- monoclinic HfO2 in P21/c, Lu on Hf's site, charge +1, spin 1, about C1 symmetry, nucleus: Hf with 7 O at 2.04 to 2.23 Å, 2.14 Å from the atom with the most spin: PBEsol on HSE06 geometries (remark: a lower, rearranged state exists; the isotropic part lacks core polarization) isotropic hyperfine coupling constant of ¹⁷⁷Hf -8.35 MHz, ¹⁷⁷Hf dipolar HFC A_dip (A∥ = A_iso + 2A_dip) -0.34 MHz
- HfSiO4 in I41/amd, Sn on Hf's site, charge -1, spin 1/2, about D2d symmetry, nucleus: Hf with 8 O at 2.08 to 2.32 Å, 3.61 Å from the atom with the most spin, mean of 4 alike: HSE06 (remark: this charge is never the stable one; the isotropic part lacks core polarization) isotropic hyperfine coupling constant of ¹⁷⁷Hf -1.62 MHz, ¹⁷⁷Hf dipolar HFC A_dip (A∥ = A_iso + 2A_dip) 0.03 MHz
- hafnium zirconate in Pc, tantalum on the hafnium site adjacent to yttrium on the zirconium site (TaHf–YZr), polar orthorhombic phase, Hf and Zr in alternate (001) planes, charge +1, spin 1/2, about C1 symmetry, nucleus: Hf with 7 O at 2.09 to 2.26 Å, 2.11 Å from the atom with the most spin: PBEsol on HSE06 geometries (remark: a lower, rearranged state exists; the isotropic part lacks core polarization) isotropic hyperfine coupling constant of ¹⁷⁷Hf -14.2 MHz, ¹⁷⁷Hf dipolar HFC A_dip (A∥ = A_iso + 2A_dip) -0.39 MHz